Calculated properties

inward diffusion of N at the Al/Ru-terminated RuAl(110) surface, 1.3 N atoms/nm², from its most stable site up to 2.15 Å deep to that 2.15 to 4.3 Å deep by BEEF-vdW + harmonic transition-state theory on rescaled rev-vdW-DF2 geometries and vibrations (remark: not checked against measurements) => base-10 logarithm of the rate constant in s⁻¹ at 200 °C -0.9, base-10 logarithm of the rate constant in s⁻¹ at 300 °C 1.5, base-10 logarithm of the rate constant in s⁻¹ at 400 °C 3.3
migration of the F atom deeper into ScSi at its Sc-terminated (010) surface, c < a < b setting, F overlayer of 5.2 nm⁻² (3/cell), least-bound adatom moving from its lowest-energy surface site to its lowest-energy site at depth ≤ 2.15 Å, the rest remaining on the surface by RPBE + harmonic transition-state theory on rescaled rev-vdW-DF2 geometries and vibrations (remark: not checked against measurements; a lower route may have been missed; the saddle leads to a state with another adatom moved) => base-10 logarithm of the rate constant in s⁻¹ at 200 °C -22.4, base-10 logarithm of the rate constant in s⁻¹ at 300 °C -16.5, base-10 logarithm of the rate constant in s⁻¹ at 400 °C -12.3
a-SiCN:H with 21 at.% H (modeled as Si46N32C26H28), reaction Si-N + H2 → Si-H + H-N of one molecule with one Si-N bond, one site chosen for a low TS energy: bond length 1.94 Å, Si under attack bound to 2 N and 2 C, departing N bound to 3 Si at 103° and 144° from the bond by transition-state theory on r²SCAN+rVV10 (remark: not checked against measurements; the glass is a bond-switching model; this glass's gap and easiest reactions may be those of defects; no tunnelling or back reaction) => base-10 logarithm of the unimolecular rate constant in s⁻¹ for reaction of the pre-reactive complex at 400 °C 6.0, log10 of the reaction rate per bond in s⁻¹ at 400 °C, in equilibrium with the gas at 1 bar -2.9, base-10 logarithm of the unimolecular rate constant in s⁻¹ for reaction of the pre-reactive complex at 900 °C 8.3, log10 of the reaction rate per bond in s⁻¹ at 900 °C, in equilibrium with the gas at 1 bar 1.1
near-surface diffusion of atomic C into the Mo(111) slab, 1.9 C/nm², most stable site at depth ≤ 2.15 Å → most stable site at 2.15–4.3 Å depth by RPBE + harmonic transition-state theory on rescaled rev-vdW-DF2 geometries and vibrations (remark: the same calculation in rev-vdW-DF2 missed its lab check) => base-10 logarithm of the rate constant in s⁻¹ at 200 °C -4.5, base-10 logarithm of the rate constant in s⁻¹ at 300 °C -1.4, base-10 logarithm of the rate constant in s⁻¹ at 400 °C 0.7
migration of the S atom deeper into ZrSi2 at its Si-terminated (021) surface, axes c < a < b, 1.6 S atoms/nm², from the most stable surface site to the most stable site within 2.58 Å below the surface by BEEF-vdW + harmonic transition-state theory on rescaled rev-vdW-DF2 geometries and vibrations (remark: not checked against measurements) => base-10 logarithm of the rate constant in s⁻¹ at 200 °C -39.0, base-10 logarithm of the rate constant in s⁻¹ at 300 °C -30.0, base-10 logarithm of the rate constant in s⁻¹ at 400 °C -23.6
carbon ingress at the Si/Ti-terminated (210) face of TiSi, axes b < c < a, 1.0 C atoms/nm², from its most stable site up to 2.15 Å deep to that 2.15 to 4.3 Å deep by BEEF-vdW + harmonic transition-state theory on rescaled rev-vdW-DF2 geometries and vibrations (remark: not checked against measurements; a host atom moved far off its site) => base-10 logarithm of the rate constant in s⁻¹ at 200 °C -6.8, base-10 logarithm of the rate constant in s⁻¹ at 300 °C -3.4, base-10 logarithm of the rate constant in s⁻¹ at 400 °C -1.0
outward B diffusion at Al-terminated θ-CuAl2(001), 1.4 B atoms/nm², from the lowest-energy site at a depth of 2.15–5 Å to the lowest-energy site within 2.15 Å below the surface by rev-vdW-DF2 + harmonic transition-state theory (remark: not checked against measurements) => base-10 logarithm of the rate constant in s⁻¹ at 200 °C 7.2, base-10 logarithm of the rate constant in s⁻¹ at 300 °C 8.2, base-10 logarithm of the rate constant in s⁻¹ at 400 °C 8.9
outward diffusion of C at the W(100) surface, 1.2 C atoms/nm², from its most stable site up to 2.15 Å deep to that on the surface by BEEF-vdW + harmonic transition-state theory on rescaled rev-vdW-DF2 geometries and vibrations (remark: the same calculation in rev-vdW-DF2 missed its lab check) => base-10 logarithm of the rate constant in s⁻¹ at 200 °C 6.5, base-10 logarithm of the rate constant in s⁻¹ at 300 °C 7.7, base-10 logarithm of the rate constant in s⁻¹ at 400 °C 8.5